## Ga3PAsSb in P3m1, No. 156, substitutional germanium on the phosphorus site (Ge(P)) (site 1 of 2), 1-in-8 replacement
DFT (LDA) results
calculated electronic gap between occupied and empty levels: 0.000 eV

## ScHfRuCo in F-43m, No. 216, (110)-oriented surface, 8.9-Å-thick slab
DFT-r2SCAN results
vacuum work function: 4.23 eV

## Na3InSb2 in P21/c, No. 14
N12 results
formation enthalpy: -0.24 eV/atom

## Pt2I3Br2Cl in P1, No. 1
DFT-r2SCAN results
remark: doubtful
directionally averaged hole effective mass (harmonic mean): 3.692 m₀

## PtAuSn4 in P4/mmm, (101) surface, 7.6 Å film
DFT-r2SCAN results
remark: doubtful
mean density of states in a window of roughly ±0.2 eV centred on EF: 0.369 states/eV per atom

## Pb5SSe3Te in Cm, No. 8, (010)-oriented surface, 4.3-Å-thick slab
PET-OMAD-S (machine-learned potential) results
specific surface energy: 0.26 J/m^2

## Sc2InS in R-3m, No. 166, (11-20)-oriented surface, 5.3-Å-thick slab
DFT-HSE06 results
calculated energy gap: 0.00 eV

## CdAlSbSe in R3m, No. 160, (11-20)-oriented surface, 6.5-Å-thick slab
DFT-HSE06 results
VBM depth below vacuum: 5.65 eV

## FrCsH2O2 in Cm, No. 8
DFT-r2SCAN results
modulus of rigidity (Hill average): 10.41 GPa
E_Hill: 26.76 GPa
formation energy referenced to the Cmc21 phases of FrHO and CsHO: 1.394 meV per atom
VRH Poisson's ratio: 0.285
polycrystalline longitudinal elastic wave velocity vl: 2.487 km s⁻¹
polycrystalline shear wave velocity: 1.364 km s⁻¹

## Ba2Se3S in P1, No. 1
DFT-HSE06 results
calculated widest band gap in the vicinity of the Fermi level: 1.763 eV
calculated electronic gap between occupied and empty levels: 1.763 eV

## Ga2Al2AsSb3 in P3m1, No. 156
DFT-r2SCAN results
mean density of states in a window of roughly ±0.4 eV centred on EF: 0.038 states/eV per atom

## SrIn5 in Cmmm, No. 65, (100)-oriented surface, 4.7-Å-thick slab
DFT-PBEsol results
vacuum work function: 3.68 eV